A Zn atom (bonded to 4 O; 3.45 Å from the defect) at an O vacancy (charge 0; the missing O was bonded to 1 In, 1 Ga and 1 Zn; nearest metals Ga at 1.4 Å, Zn at 1.6 Å, In at 2.1 Å, Zn at 3.3 Å and Zn at 3.4 Å) in amorphous indium gallium zinc oxide with an atomic ratio of In:Ga:Zn = 5:1:3 was studied in LAK on r²SCAN geometries (remark: such values missed their lab check; a learned potential made the glass), where its zinc-67 quadrupolar coupling C_Q equals -20.5 MHz.
Within HSE06 on r²SCAN geometries, a Zn atom (bonded to 3 O; to 4 O without the defect; 1.80 Å from the defect) at an O vacancy (charge 0; the missing O was bonded to 1 In and 2 Zn; nearest metals In at 1.2 Å, Zn at 1.8 Å, Zn at 1.8 Å, In at 3.4 Å and Zn at 3.5 Å) in amorphous In-Zn oxide (In:Zn = 1:1) (remark: such values missed their lab check; a learned potential made the glass) is found to have a zinc-67 quadrupolar coupling C_Q of -15.8 MHz.
A Zn atom (bonded to 4 O; 3.76 Å from the defect) at an O vacancy holding one H (charge -1; as H on metal; the missing O was bonded to 1 In, 1 Ga and 2 Zn; nearest metals Zn at 1.5 Å, Ga at 1.7 Å, Zn at 2.0 Å, In at 2.6 Å and Ga at 3.5 Å) in amorphous In-Ga-Zn oxide (In:Ga:Zn = 1:3:6) was studied in LAK on r²SCAN geometries (remark: such values missed their lab check; a learned potential made the glass; metals trap two of the electrons, and in HSE06 such forms are almost never as stable as charge +1; the sign means little, as η is near 1), where its zinc-67 quadrupolar coupling C_Q equals -13.3 MHz.
Within HSE06 on r²SCAN geometries, a Zn atom (bonded to 4 O; to 5 O without the defect; 2.42 Å from the defect) at an O vacancy (charge +2; the missing O was bonded to 1 In, 1 Ga and 1 Zn; nearest metals In at 2.2 Å, Ga at 2.3 Å, Zn at 2.4 Å, Zn at 3.2 Å and Zn at 3.3 Å) in amorphous indium gallium zinc oxide with an atomic ratio of In:Ga:Zn = 1:1:2 (remark: such values missed their lab check; a learned potential made the glass) is found to have a zinc-67 quadrupolar coupling C_Q of 19.9 MHz.
Within HSE06 on r²SCAN geometries, a Zn atom (bonded to 3 O and 1 H; to 4 O without the defect; 1.67 Å from the defect) at interstitial H (charge -1; as H on metal; nearest metals Zn at 1.6 Å, Zn at 1.7 Å, Ga at 2.7 Å, Zn at 3.0 Å and Ga at 3.5 Å) in amorphous Ga-Zn mixed oxide with a molar Ga-to-Zn ratio of 1:2 (remark: such values missed their lab check; a learned potential made the glass; usually not the lowest form at this charge; includes a lasting rearrangement of the glass) is found to have a zinc-67 quadrupolar coupling C_Q of 17.3 MHz.
A Zn atom (bonded to 4 O at 1.95 to 2.08 Å) in amorphous indium gallium zinc oxide with an atomic ratio of In:Ga:Zn = 1:4:1 (undefected host, quenched structure no. 3) was studied in HSE06 on r²SCAN geometries (remark: such values missed their lab check; a learned potential made the glass; the sign means little, as η is near 1), where its zinc-67 quadrupolar coupling C_Q equals 21.2 MHz.
Within r2SCAN meta-GGA, a Zn atom (with a share of the trapped electrons; neighbours O at 1.91 and 1.98 Å; nearest metal Zn at 2.46 Å; 1.92 Å from the defect) at an O vacancy holding one H (charge -1; as H on metal; the missing O was bonded to 5 Zn; nearest metals Zn at 1.8 Å, Zn at 1.9 Å, Zn at 2.1 Å, Zn at 2.2 Å and Zn at 2.3 Å) in amorphous In-Zn oxide (In:Zn = 1:2) (remark: such values missed their lab check; a learned potential made the glass; it may ionize in a larger cell; metals trap two of the electrons, and in HSE06 such forms are almost never as stable as charge +1) is found to have a zinc-67 quadrupolar coupling C_Q of 41.3 MHz and an asymmetry parameter η of the electric field gradient tensor of 0.51.
A Zn atom (bonded to 4 O at 1.90 to 2.06 Å) in amorphous Ga-Zn mixed oxide with a molar Ga-to-Zn ratio of 1:1 (undefected host, quenched structure no. 8) was studied in r2SCAN meta-GGA (remark: such values missed their lab check; a learned potential made the glass), where its zinc-67 quadrupolar coupling C_Q equals 24.9 MHz and its asymmetry parameter η of the electric field gradient tensor equals 0.23.
A Zn atom (bonded to 4 O at 1.96 to 2.01 Å) in amorphous indium gallium zinc oxide with an atomic ratio of In:Ga:Zn = 2:1:3 (undefected host, quenched structure no. 7) was studied in r2SCAN meta-GGA (remark: such values missed their lab check; a learned potential made the glass), where its zinc-67 quadrupolar coupling C_Q equals 24.0 MHz and its asymmetry parameter η of the electric field gradient tensor equals 0.28.
Within r2SCAN meta-GGA, a Zn atom (bonded to 4 O at 1.95 to 2.01 Å) in amorphous In-Zn oxide (In:Zn = 1:5) (defect-free, quenched sample 4) (remark: such values missed their lab check; a learned potential made the glass) is found to have a zinc-67 quadrupolar coupling C_Q of 15.5 MHz and an asymmetry parameter η of the electric field gradient tensor of 0.74.
A Zn atom (bonded to 4 O at 1.92 to 1.98 Å) in amorphous Ga-Zn oxide (Ga:Zn = 1:5) (defect-free, quenched sample 4) was studied in HSE06 on r²SCAN geometries (remark: such values missed their lab check; a learned potential made the glass), where its zinc-67 quadrupolar coupling C_Q equals -8.7 MHz.
Within HSE06 on r²SCAN geometries, a Zn atom (bonded to 4 O; 3.45 Å from the defect) at an O vacancy holding two H (charge 0; as two H on metals; the missing O was bonded to 1 In, 1 Ga and 1 Zn; nearest metals Ga at 1.7 Å, Zn at 2.0 Å, In at 2.6 Å, Zn at 3.0 Å and In at 3.6 Å) in amorphous InGaZnO4 of low density (5.24 g/cm³) (remark: such values missed their lab check; a learned potential made the glass; includes a lasting rearrangement of the glass) is found to have a zinc-67 quadrupolar coupling C_Q of 29.5 MHz.
Within LAK on r²SCAN geometries, a Zn atom (bonded to 4 O and 1 H; to 6 O without the defect; 2.05 Å from the defect) at an O vacancy holding two H (charge 0; as two H on metals; the missing O was bonded to 2 Ga and 1 Zn; nearest metals Ga at 1.7 Å, Zn at 2.6 Å, Ga at 2.6 Å, Ga at 3.1 Å and Ga at 3.1 Å) in amorphous In-Ga-Zn oxide (In:Ga:Zn = 1:2:1) (remark: such values missed their lab check; a learned potential made the glass; includes a lasting rearrangement of the glass) is found to have a zinc-67 quadrupolar coupling C_Q of 19.0 MHz.
A Zn atom (bonded to 4 O; 2.88 Å from the defect) at interstitial H (charge -1; as H on metal; nearest metals In at 1.8 Å, In at 2.8 Å, Zn at 2.9 Å, Ga at 3.2 Å and In at 3.2 Å) in amorphous In-Ga-Zn oxide (In:Ga:Zn = 10:1:1) was studied in r2SCAN meta-GGA (remark: such values missed their lab check; a learned potential made the glass; usually not the lowest form at this charge; includes a lasting rearrangement of the glass), where its zinc-67 quadrupolar coupling C_Q equals -26.8 MHz and its asymmetry parameter η of the electric field gradient tensor equals 0.67.
Within HSE06 on r²SCAN geometries, a Zn atom (bonded to 4 O at 1.92 to 2.08 Å) in amorphous Ga-Zn mixed oxide with a molar Ga-to-Zn ratio of 5:1 (undefected host, quenched structure no. 7) (remark: such values missed their lab check; a learned potential made the glass) is found to have a zinc-67 quadrupolar coupling C_Q of -14.1 MHz.
Within LAK on r²SCAN geometries, a Zn atom (bonded to 4 O; 3.03 Å from the defect) at interstitial H (charge +1; as a hydroxyl; nearest metals Zn at 2.3 Å, Ga at 2.4 Å, Ga at 2.9 Å, Zn at 3.0 Å and Ga at 3.1 Å) in amorphous Ga-Zn mixed oxide with a molar Ga-to-Zn ratio of 2:1 (remark: such values missed their lab check; a learned potential made the glass; includes a lasting rearrangement of the glass) is found to have a zinc-67 quadrupolar coupling C_Q of -25.6 MHz.
Within r2SCAN meta-GGA, a Zn atom (bonded to 4 O; 3.85 Å from the defect) at an O vacancy (charge 0; the missing O was bonded to 4 In; nearest metals In at 1.7 Å, In at 2.4 Å, In at 2.5 Å, In at 2.8 Å and Zn at 3.7 Å) in amorphous In-Zn mixed oxide with a molar In-to-Zn ratio of 2:1 (remark: such values missed their lab check; a learned potential made the glass; includes a lasting rearrangement of the glass) is found to have a zinc-67 quadrupolar coupling C_Q of -14.1 MHz and an asymmetry parameter η of the electric field gradient tensor of 0.60.
A Zn atom (bonded to 5 O; 3.76 Å from the defect) at an O vacancy with one H 4.0 Å away (charge -1; as H on metal; the missing O was bonded to 2 In and 2 Zn; the metals nearest to the vacant site are In at 1.3 Å, In at 1.7 Å, In at 2.8 Å, Zn at 3.8 Å and Ga at 3.8 Å) in amorphous In-Ga-Zn oxide (In:Ga:Zn = 3:1:2) was studied in r2SCAN meta-GGA (remark: such values missed their lab check; a learned potential made the glass; metals trap two of the electrons, and in HSE06 such forms are almost never as stable as charge +1), where its zinc-67 quadrupolar coupling C_Q equals 9.2 MHz and its asymmetry parameter η of the electric field gradient tensor equals 0.67.
A Zn atom (bonded to 4 O; 2.96 Å from the defect) at interstitial H (charge -1; as H on metal; nearest metals Ga at 1.8 Å, In at 1.9 Å, Zn at 3.0 Å, In at 3.4 Å and In at 3.4 Å) in amorphous In-Ga-Zn oxide (In:Ga:Zn = 3:1:1) was studied in LAK on r²SCAN geometries (remark: such values missed their lab check; a learned potential made the glass; usually not the lowest form at this charge), where its zinc-67 quadrupolar coupling C_Q equals 18.9 MHz.
A Zn atom (bonded to 4 O; 3.96 Å from the defect) at interstitial H (charge +1; as a hydroxyl; nearest metals Zn at 2.4 Å, Zn at 2.5 Å, Zn at 2.7 Å, In at 2.8 Å and Zn at 3.0 Å) in amorphous In-Zn mixed oxide with a molar In-to-Zn ratio of 1:3 was studied in HSE06 on r²SCAN geometries (remark: such values missed their lab check; a learned potential made the glass), where its zinc-67 quadrupolar coupling C_Q equals 18.1 MHz.
A Zn atom (bonded to 4 O; 2.60 Å from the defect) at interstitial H (charge -1; as a hydroxyl; nearest metals Ga at 2.5 Å, Zn at 2.6 Å, Zn at 2.6 Å, Zn at 2.9 Å and Ga at 2.9 Å) in amorphous indium gallium zinc oxide with an atomic ratio of In:Ga:Zn = 1:1:4 was studied in r2SCAN meta-GGA (remark: such values missed their lab check; a learned potential made the glass; it may ionize in a larger cell; metals trap two of the electrons, and in HSE06 such forms are almost never as stable as charge +1), where its zinc-67 quadrupolar coupling C_Q equals 26.4 MHz and its asymmetry parameter η of the electric field gradient tensor equals 0.30.